Simulation summary

| Crystal | Space group | Theory | Remark | Mixing energy relative to Pt3Se8 and Pt3S8 in the R-3 structure [meV/atom] |
|---|---|---|---|---|
| Pt3Se6S2 | P1, No. 1 | DFT-r2SCAN | doubtful: the cell and its end members may not have kept one structure | 4.525 |